Simulation summary

Task: estimate the r²SCAN+rVV10//rev-vdW-DF2 result for the dissociation of adsorbed cyclo[CH(SiCl3)CHCHCHCH] into adsorbed Cp and SiCl3 on the Si-terminated HfSi(210) surface (lattice parameters b < c < a) (remark: the same calculation in rev-vdW-DF2 missed its lab check).
Answer: activation barrier from the adsorbed reactant 0.68 eV and energy of the transition state relative to the gas-phase reactant -0.53 eV